First-principles data

crystal  symmetry  system  functional  remark  Si–Se nearest-neighbour bond length for charge +1 [Å]  Si displacement from the ideal lattice site, charge state +1 [Å]  Si–Se nearest-neighbour bond length for charge 0 [Å]  Si displacement from the ideal lattice site, charge state 0 [Å]
cubic Zn3MgSe4  P-43m  Mg-site Si (Si_Mg), atomically ordered alloy  DFT-r2SCAN  this charge state isn't settled  2.48  0.01  2.46  1.54